Simulation summary

We ran r2SCAN+D3(BJ) on PtClBr₃ (space group Cc, No. 9) and found that its m_e* is 2.15 mₑ. When In₂TeSSe (space group Cc, No. 9) is calculated with DFT (PBEsol), the m_e* is 0.21 mₑ. We ran PBEsol+D3 on Li₄SrN₂ (space group I4₁/amd, No. 141) and found that its m_e* is 0.26 mₑ. We ran DFT (PBEsol) on Ba₂SrCaS₄ (space group P2/m, No. 10) (remark: doubtful) and found that its m_e* is 0.42 mₑ. When Sr3BAsO3 (space group P63/mmc) is calculated with LMBJ (remark: doubtful), the m_e* is 0.66 mₑ. When Hg₃S₂Se (space group Cmc2₁, No. 36) is calculated with hybrid DFT (HSE06) (remark: doubtful: the gap is so narrow that the bands may be inverted), the m_e* is 0.03 mₑ. When titanium orthosilicate (TiSiO₄) (space group I-4, No. 82) is calculated with WC (remark: doubtful), the m_e* is 3.55 mₑ. When Sn₂OBr₂ (space group C2/m, No. 12) is calculated with DFT (r2SCAN), the m_e* is 0.53 mₑ.